With HSE, we obtain for a Mg-for-Al substitution (Mg_Al) in AlNbO4 (aluminum orthoniobate) (P2/c, #13) (1-in-8 replacement) a calculated E_LUMO − E_HOMO of 0.000 eV.
With optB88-vdW, we obtain for a neutral Sb vacancy defect (Vac_Sb) (site 6 of 6) in InGa7Sb8 (Pmm2, #25) (cell size N_atoms = 32) a calculated E_LUMO − E_HOMO of 0.000 eV.
With OFR2, we obtain for Ge substituting for Ga in In3Ga2Sb5 (Cm) (1 in 6) a calculated E_LUMO − E_HOMO of 0.000 eV.
Calculations on Re substituting for Sn in chalcopyrite ZnSnAs2 (1 in 8) with GGA-PBEsol yield a calculated E_LUMO − E_HOMO of 0.000 eV.
Calculations on a neutral Ar interstitial defect (Ar_i) in La2SnI2 (P-3m1, #164) (cell size N_atoms = 35) with DFT-LDA yield a calculated E_LUMO − E_HOMO of 0.132 eV.
With HSE, we obtain for a neutral Si vacancy defect (Vac_Si) (site 3 of 5) in Ge4Si7C (R3, #146) (cell size N_atoms = 24) (remark: doubtful: the moment doesn't fit the electron count, so bands are partly filled on this k-mesh) a calculated E_LUMO − E_HOMO of 0.000 eV, a net μ_spin per cell of 1.25 Bohr magnetons and a maximum atom-resolved spin moment of 0.188 Bohr magnetons.
Calculations on neutral antisite Ge on the Ni sublattice (Ge_Ni) in NiIn2GeO6 (R3, #146) (cell size N_atoms = 40) with HISS yield a calculated E_LUMO − E_HOMO of 2.302 eV, a net μ_spin per cell of 6 Bohr magnetons and a maximum atom-resolved spin moment of 1.771 Bohr magnetons.
With r²SCAN, we obtain for V substituting for As (6-fold site) in α-As2Te3 (C2/m) (1 in 12) a calculated E_LUMO − E_HOMO of 0.158 eV.
Calculations on ZrTe5 (Cmcm) with HISS (remark: doubtful) yield a calculated E_LUMO − E_HOMO of 0.140 eV.
Calculations on Cd2Hg3Te5 (Cm, #8) with GGA-PBEsol yield a calculated E_LUMO − E_HOMO of 0.000 eV.
Calculations on Pb substituting for Sb in InSbTe2 (P4/mmm) (1 in 8) with HSE yield a calculated E_LUMO − E_HOMO of 0.000 eV.
Calculations on a La-for-Mo substitution (La_Mo) in wolframite-type nickel(II) molybdate (P2/c, #13) (1-in-4 replacement) with MS-PBEl (remark: not the ground state) yield a calculated E_LUMO − E_HOMO of 0.188 eV.
Calculations on a neutral native P interstitial (P_i) in Ga6P2As3Sb (Pmm2, #25) (cell size N_atoms = 24) with GGA-PBEsol yield a calculated E_LUMO − E_HOMO of 0.000 eV.
With HSE, we obtain for a Bi-for-Sn substitution (Bi_Sn) (site 6 of 7) in Sn7Si9 (Pmm2, #25) (1-in-14 replacement) a calculated E_LUMO − E_HOMO of 0.000 eV.
With HSE, we obtain for a neutral Si vacancy (site 2 of 3) in Si (C2/m) (54-atom cell) (remark: doubtful: the moment doesn't fit the electron count, so bands are partly filled on this k-mesh) a calculated E_LUMO − E_HOMO of 0.000 eV, a net μ_spin per cell of 1 Bohr magnetons and a maximum atom-resolved spin moment of 0.223 Bohr magnetons.
Calculations on a Co-for-Mn substitution (Co_Mn) (site 1 of 2) in BiInMn2O6 (R3, #146) (1-in-8 replacement) with r²SCAN yield a calculated E_LUMO − E_HOMO of 0.000 eV.